When a surface O atom (bonded to H and Al, and to Hf of the adsorbate; 0.1 Å below the adsorbate-free surface's top heavy atom) beside the adsorbed product of the step O-H* + HfCl4 → O-HfCl3* + HCl on amorphous Al2O3 surface with OH at an areal density of 7.2 nm⁻² (surface coverage 0.90 nm⁻²) is calculated with r²SCAN ΔSCF on r²SCAN+rVV10 geometries (remark: its lab check passed, but had no case like this; one small patch, and a learned potential made the glass; the surface is metastable, as it has a lower form; the product may have lower forms), the O 1s core ionization energy (relative to the vacuum level of the surface with no adsorbate, calibrated using one experimental peak) is 538.06 eV, the binding energy offset of the oxygen 1s photoemission peak from the substrate's own peak is 2.03 eV, the O 1s initial-state shift vs. the substrate line is 1.39 eV and the final-state contribution to the O 1s core-level shift relative to the substrate peak is 0.64 eV.

When a surface O atom (bonded to Si, and to Si of the adsorbate; level with the adsorbate-free surface's top heavy atom) beside the adsorbed product of the step O-H* + SiH(NMe2)3 → O-SiH(NMe2)2* + HNMe2 on α-cristobalite SiO2 (101) with silanol number αOH = 4.9 nm⁻² (single silanols) (surface coverage 0.61 nm⁻²) is calculated with r²SCAN ΔSCF on r²SCAN+rVV10 geometries (remark: its lab check passed, but had no case like this; the product may have lower forms), the O 1s core ionization energy (relative to the vacuum level of the surface with no adsorbate, calibrated using one experimental peak) is 537.82 eV, the binding energy offset of the oxygen 1s photoemission peak from the substrate's own peak is -0.15 eV, the O 1s initial-state shift vs. the substrate line is -0.11 eV and the final-state contribution to the O 1s core-level shift relative to the substrate peak is -0.04 eV.

When a surface O atom (bonded to Ru, and to Si of the adsorbate; 0.8 Å above the adsorbate-free surface's top heavy atom) beside reacted SiHCl3 (split into Cl2Si (on O and Ru), H (on Ru) and Cl (on Ru)) on Ru(0001)-(2×2) with 0.25 ML of O in hcp sites (surface coverage 0.99 nm⁻²) is calculated with r²SCAN ΔSCF on r²SCAN+rVV10 geometries (remark: its lab check passed, but had no case like this; other products may be lower), the O 1s binding energy (referenced to the Fermi level, calibrated to one measured line) is 529.21 eV.

When an O atom (bonded to H and O) of intact adsorbed H2O2 on bare Ir(111) slab (surface coverage 0.98 nm⁻²) is calculated with PBEsol ΔSCF on r²SCAN+rVV10 geometries (remark: at best metastable, as a reacted form is lower), the O 1s binding energy (referenced to the Fermi level, calibrated to one measured line) is 531.63 eV.

We ran PBEsol ΔSCF on r²SCAN+rVV10 geometries on a surface O atom (bonded to 2 Zr; accepting an H bond from O; 0.3 Å below the surface's top heavy atom; one of 4 alike) of hydroxylated m-ZrO2(001) at a bridging OH coverage of 7.5 nm⁻² (remark: its lab check passed, but had no case like this) and found that its O 1s BE (vs. E_vac, one-point calibration to experiment) is 534.71 eV and its binding energy offset of the oxygen 1s photoemission peak from the substrate's own peak is -0.42 eV.

When an O atom (in C3H9AlNO; bonded to C and Al; accepting 2 H bonds from N) of the adsorbed product of the step N-AlMe(OiPr)* + NH3 → N-Al(NH2)(OiPr)* + CH4 (earlier: AlMe2(OiPr) monomer binds at N-H and loses Me as CH4) on AlN(10-10) with one NH2 on each surface Al atom and one H on each surface N atom (surface coverage 1.08 nm⁻²) is calculated with PBEsol ΔSCF on r²SCAN+rVV10 geometries (remark: its lab check passed, but had no case like this; the product may have lower forms), the O 1s core ionization energy (relative to the vacuum level of the surface with no adsorbate, calibrated using one experimental peak) is 535.43 eV.

We ran LAK ΔSCF on r²SCAN geometries on an added O atom (bonded to 2 Ti at 1.87 to 1.90 Å and 1 Hf at 2.09 Å; 1.5 Å into the amorphous HfO2 from the electrode's outer plane) at interstitial O (1.5 Å into the amorphous HfO2 from the electrode's outer plane) in a stack of TiN(001)/amorphous HfO2/TiN(001) with an excess of 5.2 O atoms nm⁻² (remark: atoms' shifts narrowly missed their lab check; one small model of the interface; the stack has a lower, rebuilt form; includes a wider rearrangement of the stack; atoms move off their sites; the oxide's binding energies are probably too high) and found that its O 1s binding energy relative to the Fermi level, calibrated to one measured line is 529.64 eV.

We ran PBEsol ΔSCF on r²SCAN+rVV10 geometries on an O atom (in CO; bonded to C) of reacted Co(CO)3(NO) (split into C2CoNO3 (on Co and Si) and CO (on Co)) on adsorbate-free (111) surface of CoSi2 with Si/Co/Si as its top three atomic layers (surface coverage 0.91 nm⁻²) (remark: its lab check passed, but had no case like this; other products may be lower) and found that its O 1s binding energy (referenced to the Fermi level, calibrated to one measured line) is 532.05 eV.

We ran r²SCAN ΔSCF on r²SCAN+rVV10 geometries on an O atom (bonded to C, and to Si of the surface) of intact adsorbed acetic acid on unpassivated silicon (100) in the p(2×2) tilted-dimer structure (surface coverage 0.85 nm⁻²) and found that its O 1s core ionization energy (relative to the vacuum level of the surface with no adsorbate, calibrated using one experimental peak) is 536.12 eV.

When a surface O atom (bonded to 3 Hf; 3.3 Å below the adsorbate-free surface's top heavy atom; one of 2 alike) beside intact adsorbed Hf(NMe2)4 on monoclinic HfO2(-111) fluorinated to 18.3 F atoms/nm² (surface coverage 0.76 nm⁻²) is calculated with PBEsol ΔSCF on r²SCAN+rVV10 geometries (remark: its lab check passed, but had no case like this; the surface is metastable, as it has a lower form; a bond of the surface opens), the O 1s core ionization energy (relative to the vacuum level of the surface with no adsorbate, calibrated using one experimental peak) is 537.48 eV and the binding energy offset of the oxygen 1s photoemission peak from the substrate's own peak is -0.35 eV.

When an O atom (bonded to 2 Al at 1.70 to 1.80 Å and 1 Mo at 2.37 Å; 2.4 Å into the amorphous Al2O3 from the electrode's outer plane) in a stack of amorphous Al2O3 between Mo(110) electrodes is calculated with r²SCAN ΔSCF (remark: atoms' shifts narrowly missed their lab check; one small model of the interface; the stack has a lower, rebuilt form; the oxide's binding energies are probably too high), the O 1s binding energy relative to the Fermi level, calibrated to one measured line is 530.72 eV.

When an O atom (bonded to 1 W at 2.05 Å and 2 Zr at 2.14 to 2.19 Å; 2.6 Å from the defect's centre; 2.0 Å into the orthorhombic Hf0.5Zr0.5O2 from the electrode's outer plane that the polarization points towards) at H on O's site (1.1 Å outside the electrode's outer plane that the polarization points towards) in a stack of orthorhombic Hf0.5Zr0.5O2 between W(001) electrodes with 6.0 more O per nm² is calculated with LAK ΔSCF on r²SCAN geometries (remark: atoms' shifts narrowly missed their lab check; one small model of the interface; the stack has a lower, rebuilt form; includes a wider rearrangement of the stack; the oxide's binding energies are probably too high), the O 1s binding energy relative to the Fermi level, calibrated to one measured line is 530.36 eV.

We ran PBEsol ΔSCF on HSE06 geometries on the mean line of the regular O atoms inside the amorphous InGaZnO4 in a stack of SiO2 on InGaZnO4 (both amorphous) (remark: one small model of the interface) and found that its XPS binding energy of O 1s from the valence-band edge of amorphous InGaZnO4, with single-line calibration to experiment is 529.04 eV.

We ran LAK ΔSCF on r²SCAN geometries on an O atom (bonded to 1 Hf at 2.11 Å and 3 W at 2.12 to 2.18 Å; 2.8 Å from the defect's centre; 1.2 Å outside the electrode's outer plane) at a W vacancy (in the electrode's outer plane) in a stack of monoclinic HfO2(010) between W(110) electrodes with 5.6 more O per nm² (remark: atoms' shifts narrowly missed their lab check; one small model of the interface; the oxide's binding energies are probably too high) and found that its O 1s binding energy relative to the Fermi level, calibrated to one measured line is 531.77 eV.

We ran PBEsol ΔSCF on r²SCAN+rVV10 geometries on an O atom (in CO; bonded to C) of reacted Mo(CO)6 (split into C5MoO5 (on Al and Ni) and CO (on Ni)) on clean (110) surface of NiAl (surface coverage 1.08 nm⁻²) (remark: its lab check passed, but had no case like this; other products may be lower) and found that its O 1s binding energy (referenced to the Fermi level, calibrated to one measured line) is 532.39 eV.

We ran HSE06 ΔSCF on r²SCAN+rVV10 geometries on an O atom (bonded to H and Si) of gaseous tris(tert-butoxy)(hydroxy)silane (Si(OH)(OtBu)3) (molecule in isolation) and found that its O 1s BE (vs. E_vac, one-point calibration to experiment) is 538.07 eV and its O 1s CLS relative to O coordinated to 2 H in an isolated H2O molecule is -1.83 eV.

When an O atom (bonded to C and Ga; one of 6 alike) of gaseous tris(acetylacetonato)gallium (Ga(acac)3) (molecule in isolation) is calculated with r²SCAN ΔSCF on r²SCAN+rVV10 geometries (remark: its lab check passed, but lacked some of these elements), the O 1s BE (vs. E_vac, one-point calibration to experiment) is 536.80 eV, the O 1s CLS relative to O coordinated to 2 H in an isolated H2O molecule is -3.09 eV, the O 1s binding-energy shift excluding final-state relaxation, relative to O coordinated to 2 H in gaseous H2O is -0.46 eV and the O 1s final-state shift (screening part only) vs. O bonded to 2 H in H2O(g) is -2.63 eV.

When an O atom (bonded to C and Al, and to Ga of the surface) of intact adsorbed AlMe2(OiPr) on amorphous InGaZnO4 surface with OH at an areal density of 6.9 nm⁻² (surface coverage 0.86 nm⁻²) is calculated with r²SCAN ΔSCF on r²SCAN+rVV10 geometries (remark: its lab check passed, but had no case like this; one small patch, and a learned potential made the glass; the surface is metastable, as it has a lower form; a bond of the surface opens), the O 1s core ionization energy (relative to the vacuum level of the surface with no adsorbate, calibrated using one experimental peak) is 536.81 eV, the binding energy offset of the oxygen 1s photoemission peak from the substrate's own peak is 2.26 eV, the O 1s initial-state shift vs. the substrate line is 1.02 eV and the final-state contribution to the O 1s core-level shift relative to the substrate peak is 1.24 eV.

When an O atom (bonded to H and C, and to Ru of the surface) of intact adsorbed acetic acid on bare RuAl(110) (coverage 1.00 per nm²) is calculated with r²SCAN ΔSCF on r²SCAN+rVV10 geometries (remark: its lab check passed, but had no case like this), the O 1s binding energy (referenced to the Fermi level, calibrated to one measured line) is 533.18 eV.

We ran RPBE ΔSCF on r²SCAN+rVV10 geometries on an O atom (bonded to Mo, and to 2 W of the surface) of intact adsorbed MoO2Cl2 on bare W(110) slab (surface coverage 0.88 nm⁻²) (remark: its lab check passed, but had no case like this; partly dissociated, with a bond stretched by over 18%; at best metastable, as a reacted form is lower) and found that its O 1s binding energy (referenced to the Fermi level, calibrated to one measured line) is 530.30 eV.